crystal, space group, system, method, remark, result
Sc4SbTeSeS, #10, -, PET-MAD-S 1.6 (machine-learned potential), -, cell volume per atom 22.0 Å³/atom
delafossite silver indium oxide, #166, "zirconium dopant on a silver site, site fraction 1/16", r²SCAN+D3(BJ), doubtful: it includes the strain energy of another functional's geometry, substitutional energy -1.57 eV
triiron boride (Fe3B), #62, "(010) surface, film 13.0 angstroms in thickness", r2SCAN meta-GGA, doubtful, WF 3.65 eV
lithium niobate-type zinc metagermanate, -, "cobalt dopant on a zinc site, site fraction 1/8", GGA-PBEsol, -, substitutional energy 1.91 eV
ullmannite-type IrSbSe(001) surface, -, film 9.3 angstroms in thickness, TASK, -, ionisation energy 4.82 eV
CaMg4Pd2, P42/mnm, "(001) surface, 4.4 Å film", r²SCAN+rVV10, -, WF 3.39 eV
GeAs2Te4, R-3m, "I substituting for Te (6-fold site), 1 in 16", rVV10, -, calculated maximum gap around the Fermi energy 0.259 eV; calculated E_gap (HOMO-LUMO) 0.000 eV
Li8Rh4AlGa3, P-43m, -, r2SCAN meta-GGA, -, D(E) averaged from about 0.4 eV below to about 0.4 eV above EF 0.302 states/eV per atom
ordered PbS0.2Te0.8(010) surface, #12, film 9.0 angstroms in thickness, GGA-PBEsol, -, ionisation energy 4.63 eV
Al2FeZr6, #189, -, GGA-PBEsol, -, D(E) averaged from about 0.4 eV below to about 0.4 eV above EF 1.050 states/eV per atom
Nb2Mn3Al, P63/mmc, "Hf substituting for Nb, 1 in 12", HSE06 hybrid DFT, -, D(E) averaged from about 0.4 eV below to about 0.4 eV above EF 0.549 states/eV per atom; spin polarization P close to the Fermi level 7.04 %; net spin magnetization integrated over the cell 51.1 Bohr magnetons; max. atomic spin moment ms 3.938 Bohr magnetons
Yb4As3, #220, "neutral nitrogen in an interstitial position, 28-site supercell, μ_As at the As-rich limit", SCAN, doubtful: it includes the strain energy of another functional's geometry, formation energy 1.53 eV
BiYLaTe, #160, "neutral antisite bismuth on the yttrium sublattice, supercell of 52 atoms", HSE12s, -, D(E) averaged from about 0.4 eV below to about 0.4 eV above EF 0.364 states/eV per atom
Ag2SiS3(100) surface, #36, film 11.4 angstroms in thickness, HSE12s, -, CBM depth below vacuum 3.52 eV
ZnPt2Si2(110) surface, #12, film 12.4 angstroms in thickness, GGA-PBEsol, -, D(E) averaged from about 0.2 eV below to about 0.2 eV above EF 0.260 states/eV per atom
NiZr2P2(10-10) surface, #194, film 13.0 angstroms in thickness, HSE06 hybrid DFT, doubtful: it includes the strain energy of another functional's geometry, specific surface energy 2.33 J/m^2
CrMgRbBr6, -, "(11-20)-cut slab, thickness ~10 Å, I replacing the outermost Br atoms", sX-LDA, -, calculated E_gap 1.26 eV
TaTlSe3(001) surface, #62, film 22.1 angstroms in thickness, PET-OMAD-S (machine-learned potential), -, specific surface energy 0.11 J/m^2
Fe2VS4, #6, -, DFT-LDA, -, D(E) averaged from about 0.4 eV below to about 0.4 eV above EF 0.680 states/eV per atom
Ga4In2PAs5, #8, "tin dopant on an indium site (next to 2 As and 2 P), site fraction 1/6", HSE06 hybrid DFT, doubtful: it includes the strain energy of another functional's geometry, substitutional energy 1.49 eV
PdTaTe5, #63, "two-dimensional crystal, 2 monolayers", HSE12, -, D(E) averaged from about 0.2 eV below to about 0.2 eV above EF 0.217 states/eV per atom
Zr3S(110) surface, #82, film 15.2 angstroms in thickness, GGA-PBEsol, -, WF 3.29 eV
VLa2MgO6(11-20) surface, #148, film 8.3 angstroms in thickness, r2SCAN meta-GGA, -, CBM depth below vacuum 3.58 eV
Pd3Sc3Mg2, #193, "neutral antisite palladium on the scandium sublattice, supercell of 32 atoms", r2SCAN meta-GGA, -, average nearest-neighbor outward relaxation at the defect site -0.035 Å; maximum atomic displacement in the host lattice 0.108 Å
NbTaO5, #5, "neutral antisite tantalum on the niobium sublattice, 28-site supercell, all Δμ = 0 relative to the elemental phases", GGA-PBEsol, -, formation energy -0.60 eV
SnHf2, -, "(001)-cut slab, thickness ≈ 14 Å", r2SCAN meta-GGA, -, D(E) averaged from about 0.2 eV below to about 0.2 eV above EF 1.077 states/eV per atom
Cu4Au2Pt, #139, "neutral antisite copper on the gold sublattice, supercell of 28 atoms", HSE06 hybrid DFT, -, D(E) averaged from about 0.4 eV below to about 0.4 eV above EF 0.238 states/eV per atom
CdZn2Te3, C2221, "Hg substituting for Zn (site 2 of 2), 1 in 8", evGW0@r²SCAN, -, calculated maximum gap around the Fermi energy 1.740 eV; calculated E_gap (HOMO-LUMO) 1.740 eV
Ag2RhSr5, #2, "platinum dopant on a rhodium site, site fraction 1/4", HSEsol, -, D(E) averaged from about 0.4 eV below to about 0.4 eV above EF 0.517 states/eV per atom
PdNi3GeSi, P3m1, -, GGA-PBEsol, without LO-TO splitting, highest optical phonon frequency at Γ 354 cm^-1
Cs2TeI4, #139, -, HSE06 hybrid DFT, -, cell parameter a 8.687 Å; c 10.31 Å; ρ_calc 3.845 g cm⁻³; avg. NN distance rNN 3.268 Å; separation of the closest pair of atoms 2.971 Å
AuPdSc2, #123, "zirconium dopant on a scandium site, site fraction 1/16", r²SCAN+SOC, -, D(E) averaged from about 0.4 eV below to about 0.4 eV above EF 0.706 states/eV per atom